| formula | space group | method | enthalpy of formation [eV per atom] |
|---|---|---|---|
| HgCs₄S₂ | R-3m | r²SCAN+rVV10 | -1.05 |